According to LAK with a full core hole on r²SCAN geometries, an O atom (neighbours In at 2.06 Å (which has 5 O), In at 2.07 Å (6 O), In at 2.14 Å (6 O)) in amorphous 3:2:1 indium-gallium-zinc oxide (non-defective cell, melt-quench realization 5, spectrum broadened by 1 eV, photon energies calibrated using the experimental ZnO peak) (remark: not checked against measurements; a learned potential made the glass) has a X-ray absorption cross-section σ at O K-edge peak 1 of 3 of 1.05 Mb, a cross section at the 2nd of 3 maxima in the O K-edge NEXAFS of 0.76 Mb and a σ_peak (O K-edge XAS, peak 3 of 3) of 0.55 Mb.
According to LAK with a full core hole on r²SCAN geometries, an O atom (neighbours In at 2.01 Å (which has 5 O), In at 2.08 Å (6 O); 3.85 Å from the defect) at an O vacancy (charge +2; the missing O was bonded to 2 In and 1 Ga; nearest metals Ga at 1.3 Å, In at 2.4 Å, In at 2.5 Å, Zn at 2.9 Å and In at 3.3 Å) in amorphous 10:1:1 indium-gallium-zinc oxide (1 eV line broadening, absolute energy scale set by the measured peak of ZnO) (remark: not checked against measurements; a learned potential made the glass; includes a lasting rearrangement of the glass) has a X-ray absorption cross-section σ at O K-edge peak 1 of 5 of 1.01 Mb, a cross section at the 2nd of 5 maxima in the O K-edge NEXAFS of 0.67 Mb, a σ_peak (O K-edge XAS, peak 3 of 5) of 0.46 Mb, an O K-edge absorption cross section at the 4th of 5 peaks of 0.40 Mb and an O K-edge absorption cross section at the 5th of 5 peaks of 0.55 Mb.
At the r²SCAN with half a core hole level, an O atom (neighbours Ga at 1.89 Å (which has 4 O), Zn at 1.95 Å (4 O), Ga at 1.95 Å (5 O); 2.87 Å from the defect) at an O vacancy (charge +2; the missing O was bonded to 1 In, 1 Ga and 2 Zn; nearest metals Zn at 2.6 Å, Zn at 2.9 Å, Ga at 3.1 Å, In at 3.1 Å and In at 3.4 Å) in amorphous 3:1:2 indium-gallium-zinc oxide (1 eV line broadening, absolute energy scale set by the measured peak of ZnO) (remark: not checked against measurements; a learned potential made the glass; includes a lasting rearrangement of the glass) shows a X-ray absorption cross-section σ at O K-edge peak 1 of 2 of 1.25 Mb and a cross section at the 2nd of 2 maxima in the O K-edge NEXAFS of 0.46 Mb.
According to r²SCAN with half a core hole, an O atom (of a hydroxyl; neighbours In at 2.17 Å (which has 6 O), In at 2.20 Å (6 O), In at 2.44 Å (6 O); H at 1.020 Å; 1.02 Å from the defect) at interstitial H (charge +1; as a hydroxyl; nearest metals In at 2.5 Å, In at 2.6 Å, In at 2.8 Å, Ga at 2.8 Å and In at 3.1 Å) in amorphous In-Ga oxide (In:Ga = 2:1) (1 eV broadening, energy scale calibrated to ZnO's measured peak) (remark: not checked against measurements; a learned potential made the glass) has a X-ray absorption cross-section σ at O K-edge peak 1 of 2 of 1.01 Mb and a cross section at the 2nd of 2 maxima in the O K-edge NEXAFS of 1.49 Mb.
According to LAK with a full core hole on r²SCAN geometries, an O atom (of a hydroxyl; neighbours Ga at 2.03 Å (which has 5 O), In at 2.22 Å (6 O), In at 2.23 Å (5 O); H at 0.963 Å; 0.96 Å from the defect) at interstitial H (charge +1; as a hydroxyl; nearest metals Zn at 2.4 Å, Ga at 2.5 Å, Ga at 2.5 Å, In at 2.7 Å and In at 2.8 Å) in amorphous 1:4:1 indium-gallium-zinc oxide (1 eV line broadening, absolute energy scale set by the measured peak of ZnO) (remark: not checked against measurements; a learned potential made the glass) has a X-ray absorption cross-section σ at O K-edge peak 1 of 2 of 1.63 Mb and a cross section at the 2nd of 2 maxima in the O K-edge NEXAFS of 0.69 Mb.
At the r²SCAN with half a core hole level, an O atom (neighbours Ga at 1.94 Å (which has 4 O), Zn at 2.00 Å (4 O), Zn at 2.02 Å (3 O), Zn at 2.04 Å (4 O); 2.5 Å from the defect) at an O vacancy (charge 0; the missing O was bonded to 2 In and 2 Zn; nearest metals Zn at 1.6 Å, In at 1.9 Å, In at 2.4 Å, Zn at 2.6 Å and Ga at 3.3 Å) in amorphous 1:1:2 indium-gallium-zinc oxide (1 eV line broadening, absolute energy scale set by the measured peak of ZnO) (remark: not checked against measurements; a learned potential made the glass) shows a X-ray absorption cross-section σ at O K-edge peak 1 of 3 of 1.32 Mb, a cross section at the 2nd of 3 maxima in the O K-edge NEXAFS of 1.15 Mb and a σ_peak (O K-edge XAS, peak 3 of 3) of 0.53 Mb.
According to r²SCAN with a full core hole, an O atom (neighbours Ga at 1.87 Å (which has 5 O), Zn at 1.90 Å (4 O), In at 2.05 Å (6 O)) in amorphous InGaZnO4 (cooled at 270 K/ps) (defect-free, quenched sample 5, rearranged to a lower form, 1 eV broadening, energy scale calibrated to ZnO's measured peak) (remark: not checked against measurements; a learned potential made the glass) has a X-ray absorption cross-section σ at O K-edge peak 1 of 3 of 1.19 Mb, a cross section at the 2nd of 3 maxima in the O K-edge NEXAFS of 0.76 Mb and a σ_peak (O K-edge XAS, peak 3 of 3) of 0.66 Mb.
At the r²SCAN with a full core hole level, an O atom (neighbours Ga at 1.89 Å (which has 4 O), Zn at 1.91 Å (3 O), Ga at 2.03 Å (3 O); 2.69 Å from the defect) at an O vacancy (charge 0; the missing O was bonded to 2 Ga and 1 Zn; nearest metals Ga at 1.5 Å, Ga at 1.7 Å, Zn at 2.6 Å, Zn at 3.2 Å and Ga at 3.6 Å) in amorphous Ga-Zn-O with Ga:Zn = 2:1 (1 eV line broadening, absolute energy scale set by the measured peak of ZnO) (remark: not checked against measurements; a learned potential made the glass) shows a X-ray absorption cross-section σ at O K-edge peak 1 of 3 of 1.53 Mb, a cross section at the 2nd of 3 maxima in the O K-edge NEXAFS of 0.81 Mb and a σ_peak (O K-edge XAS, peak 3 of 3) of 0.46 Mb.
At the r²SCAN with half a core hole level, an O atom (neighbours Zn at 1.91 Å (which has 4 O), Ga at 1.91 Å (4 O), Zn at 1.96 Å (4 O), In at 2.26 Å (6 O); 2.78 Å from the defect) at an O vacancy (charge 0; the missing O was bonded to 2 In and 1 Zn; nearest metals In at 2.0 Å, Zn at 2.3 Å, In at 2.6 Å, Zn at 2.6 Å and In at 3.0 Å) in amorphous 2:1:3 indium-gallium-zinc oxide (1 eV line broadening, absolute energy scale set by the measured peak of ZnO) (remark: not checked against measurements; a learned potential made the glass; it may ionize in a larger cell) shows a X-ray absorption cross-section σ at O K-edge peak 1 of 4 of 0.91 Mb, a cross section at the 2nd of 4 maxima in the O K-edge NEXAFS of 1.18 Mb, a σ_peak (O K-edge XAS, peak 3 of 4) of 1.06 Mb and an O K-edge absorption cross section at the 4th of 4 peaks of 0.50 Mb.
According to r²SCAN with half a core hole, an O atom (neighbours Ga at 1.89 Å (which has 4 O), Ga at 1.93 Å (4 O), Ga at 1.94 Å (4 O); 2.22 Å from the defect) at an O vacancy (charge +2; the missing O was bonded to 3 Ga; nearest metals Ga at 2.2 Å, Ga at 2.3 Å, Ga at 2.4 Å, Ga at 2.9 Å and Ga at 3.3 Å) in amorphous Ga-Zn-O with Ga:Zn = 5:1 (1 eV line broadening, absolute energy scale set by the measured peak of ZnO) (remark: not checked against measurements; a learned potential made the glass) has a X-ray absorption cross-section σ at O K-edge peak 1 of 3 of 1.45 Mb, a cross section at the 2nd of 3 maxima in the O K-edge NEXAFS of 1.10 Mb and a σ_peak (O K-edge XAS, peak 3 of 3) of 0.49 Mb.
According to LAK with a full core hole on r²SCAN geometries, an O atom (of a hydroxyl; neighbours Zn at 1.97 Å (which has 4 O), Zn at 2.07 Å (4 O), In at 2.27 Å (5 O); H at 0.969 Å; 0.97 Å from the defect) at interstitial H (charge +1; as a hydroxyl; nearest metals Zn at 2.4 Å, Zn at 2.5 Å, Zn at 2.7 Å, In at 2.8 Å and Zn at 3.0 Å) in amorphous In-Zn-O with In:Zn = 1:3 (1 eV line broadening, absolute energy scale set by the measured peak of ZnO) (remark: not checked against measurements; a learned potential made the glass) has a X-ray absorption cross-section σ at O K-edge peak 1 of 2 of 1.30 Mb and a cross section at the 2nd of 2 maxima in the O K-edge NEXAFS of 0.99 Mb.
According to r²SCAN with a full core hole, an O atom (neighbours In at 2.11 Å (which has 6 O), Zn at 2.14 Å (5 O), In at 2.15 Å (5 O), In at 2.20 Å (6 O)) in amorphous In-Zn oxide (In:Zn = 5:1) (defect-free, quenched sample 4, 1 eV broadening, energy scale calibrated to ZnO's measured peak) (remark: not checked against measurements; a learned potential made the glass) has a X-ray absorption cross-section σ at O K-edge peak 1 of 2 of 1.05 Mb and a cross section at the 2nd of 2 maxima in the O K-edge NEXAFS of 0.79 Mb.
According to LAK with a full core hole on r²SCAN geometries, an O atom (neighbours Ga at 1.83 Å (which has 4 O), Zn at 1.99 Å (4 O), Zn at 2.12 Å (4 O), Zn at 2.13 Å (5 O)) in amorphous Ga-Zn-O with Ga:Zn = 1:2 (non-defective cell, melt-quench realization 2, spectrum broadened by 1 eV, photon energies calibrated using the experimental ZnO peak) (remark: not checked against measurements; a learned potential made the glass) has a X-ray absorption cross-section σ at O K-edge peak 1 of 3 of 0.90 Mb, a cross section at the 2nd of 3 maxima in the O K-edge NEXAFS of 1.01 Mb and a σ_peak (O K-edge XAS, peak 3 of 3) of 0.40 Mb.
At the r²SCAN with half a core hole level, an O atom (of a hydroxyl; neighbours Ga at 2.12 Å (which has 5 O), In at 2.19 Å (6 O), In at 2.29 Å (6 O); H at 0.986 Å; 0.99 Å from the defect) at interstitial H (charge +1; as a hydroxyl; nearest metals Ga at 2.7 Å, Ga at 2.7 Å, In at 2.8 Å, In at 2.8 Å and In at 3.0 Å) in amorphous 4:1:1 indium-gallium-zinc oxide (1 eV line broadening, absolute energy scale set by the measured peak of ZnO) (remark: not checked against measurements; a learned potential made the glass) shows a X-ray absorption cross-section σ at O K-edge peak 1 of 3 of 0.72 Mb, a cross section at the 2nd of 3 maxima in the O K-edge NEXAFS of 1.22 Mb and a σ_peak (O K-edge XAS, peak 3 of 3) of 1.37 Mb.
At the r²SCAN with half a core hole level, an O atom (neighbours Zn at 1.87 Å (which has 4 O), Zn at 1.89 Å (4 O), Zn at 1.89 Å (4 O)) in amorphous In-Zn oxide (In:Zn = 1:5) (defect-free, quenched sample 1, rearranged to a lower form, 1 eV broadening, energy scale calibrated to ZnO's measured peak) (remark: not checked against measurements; a learned potential made the glass) shows a X-ray absorption cross-section σ at O K-edge peak 1 of 4 of 0.97 Mb, a cross section at the 2nd of 4 maxima in the O K-edge NEXAFS of 0.87 Mb, a σ_peak (O K-edge XAS, peak 3 of 4) of 0.55 Mb and an O K-edge absorption cross section at the 4th of 4 peaks of 0.61 Mb.
At the LAK with a full core hole on r²SCAN geometries level, an O atom (neighbours Zn at 1.98 Å (which has 4 O), Zn at 1.99 Å (4 O), Zn at 2.02 Å (4 O), In at 2.15 Å (5 O)) in amorphous In-Zn-O with In:Zn = 1:2 (non-defective cell, melt-quench realization 4, spectrum broadened by 1 eV, photon energies calibrated using the experimental ZnO peak) (remark: not checked against measurements; a learned potential made the glass) shows a X-ray absorption cross section at the single peak of the oxygen K edge of 1.15 Mb.
According to LAK with a full core hole on r²SCAN geometries, an O atom (neighbours Zn at 1.97 Å (which has 4 O), Zn at 1.98 Å (4 O), In at 2.06 Å (4 O), In at 2.35 Å (6 O)) in amorphous In-Zn-O with In:Zn = 2:1 (non-defective cell, melt-quench realization 5, spectrum broadened by 1 eV, photon energies calibrated using the experimental ZnO peak) (remark: not checked against measurements; a learned potential made the glass) has a X-ray absorption cross-section σ at O K-edge peak 1 of 2 of 0.96 Mb and a cross section at the 2nd of 2 maxima in the O K-edge NEXAFS of 0.70 Mb.
At the r²SCAN with a full core hole level, an O atom (neighbours Ga at 1.85 Å (which has 4 O), Zn at 1.93 Å (4 O), In at 2.12 Å (4 O); 2.63 Å from the defect) at an O vacancy (charge +2; the missing O was bonded to 2 Ga; nearest metals Ga at 1.6 Å, Ga at 2.7 Å, Zn at 2.8 Å, Ga at 3.1 Å and In at 3.5 Å) in amorphous 1:3:2 indium-gallium-zinc oxide (1 eV line broadening, absolute energy scale set by the measured peak of ZnO) (remark: not checked against measurements; a learned potential made the glass; includes a lasting rearrangement of the glass) shows a X-ray absorption cross-section σ at O K-edge peak 1 of 3 of 1.05 Mb, a cross section at the 2nd of 3 maxima in the O K-edge NEXAFS of 0.78 Mb and a σ_peak (O K-edge XAS, peak 3 of 3) of 0.47 Mb.
At the r²SCAN with half a core hole level, an O atom (neighbours Ga at 1.89 Å (which has 5 O), Zn at 2.01 Å (5 O), In at 2.07 Å (6 O), In at 2.15 Å (6 O)) in amorphous 2:2:1 indium-gallium-zinc oxide (non-defective cell, melt-quench realization 5, spectrum broadened by 1 eV, photon energies calibrated using the experimental ZnO peak) (remark: not checked against measurements; a learned potential made the glass) shows a X-ray absorption cross-section σ at O K-edge peak 1 of 3 of 1.16 Mb, a cross section at the 2nd of 3 maxima in the O K-edge NEXAFS of 0.75 Mb and a σ_peak (O K-edge XAS, peak 3 of 3) of 0.88 Mb.
At the LAK with a full core hole on r²SCAN geometries level, an O atom (neighbours Ga at 1.86 Å (which has 4 O), Ga at 1.86 Å (4 O), In at 2.19 Å (5 O); 3.72 Å from the defect) at an O vacancy (charge 0; the missing O was bonded to 1 In and 2 Ga; nearest metals Ga at 1.6 Å, In at 1.7 Å, Ga at 1.9 Å, Ga at 3.0 Å and Ga at 3.4 Å) in amorphous In-Ga-O with In:Ga = 1:2 (1 eV line broadening, absolute energy scale set by the measured peak of ZnO) (remark: not checked against measurements; a learned potential made the glass) shows a X-ray absorption cross-section σ at O K-edge peak 1 of 4 of 1.06 Mb, a cross section at the 2nd of 4 maxima in the O K-edge NEXAFS of 0.97 Mb, a σ_peak (O K-edge XAS, peak 3 of 4) of 0.42 Mb and an O K-edge absorption cross section at the 4th of 4 peaks of 0.46 Mb.
At the r²SCAN with a full core hole level, an O atom (neighbours Ga at 1.83 Å (which has 4 O), Ga at 1.86 Å (4 O), In at 2.07 Å (5 O)) in amorphous In-Ga oxide (In:Ga = 1:5) (defect-free, quenched sample 6, 1 eV broadening, energy scale calibrated to ZnO's measured peak) (remark: not checked against measurements; a learned potential made the glass) shows a X-ray absorption cross-section σ at O K-edge peak 1 of 4 of 1.12 Mb, a cross section at the 2nd of 4 maxima in the O K-edge NEXAFS of 0.96 Mb, a σ_peak (O K-edge XAS, peak 3 of 4) of 0.67 Mb and an O K-edge absorption cross section at the 4th of 4 peaks of 0.40 Mb.
At the r²SCAN with half a core hole level, an O atom (neighbours Ga at 1.83 Å (which has 4 O), Ga at 1.88 Å (4 O), In at 2.12 Å (5 O)) in amorphous In-Ga-Zn oxide (In:Ga:Zn = 2:3:1) (defect-free, quenched sample 7, 1 eV broadening, energy scale calibrated to ZnO's measured peak) (remark: not checked against measurements; a learned potential made the glass) shows a X-ray absorption cross-section σ at O K-edge peak 1 of 2 of 0.93 Mb and a cross section at the 2nd of 2 maxima in the O K-edge NEXAFS of 1.59 Mb.
According to r²SCAN with a full core hole, an O atom (neighbours Ga at 1.83 Å (which has 4 O), Ga at 1.85 Å (5 O), Zn at 1.97 Å (4 O), Ga at 2.31 Å (4 O); 3.03 Å from the defect) at an O vacancy (charge 0; the missing O was bonded to 1 In and 2 Ga; nearest metals Ga at 1.5 Å, Ga at 1.6 Å, In at 2.3 Å, Zn at 2.9 Å and Zn at 2.9 Å) in amorphous 1:2:1 indium-gallium-zinc oxide (1 eV line broadening, absolute energy scale set by the measured peak of ZnO) (remark: not checked against measurements; a learned potential made the glass) has a X-ray absorption cross-section σ at O K-edge peak 1 of 2 of 1.07 Mb and a cross section at the 2nd of 2 maxima in the O K-edge NEXAFS of 0.53 Mb.
At the r²SCAN with half a core hole level, an O atom (neighbours Zn at 1.95 Å (which has 4 O), Zn at 1.96 Å (4 O), Zn at 2.00 Å (4 O), Ga at 2.11 Å (5 O)) in amorphous Ga-Zn-O with Ga:Zn = 1:5 (non-defective cell, melt-quench realization 3, spectrum broadened by 1 eV, photon energies calibrated using the experimental ZnO peak) (remark: not checked against measurements; a learned potential made the glass) shows a X-ray absorption cross-section σ at O K-edge peak 1 of 2 of 1.20 Mb and a cross section at the 2nd of 2 maxima in the O K-edge NEXAFS of 0.61 Mb.